AlSiP3 in #62; DFT (PBE); formation energy -0.34 eV per atom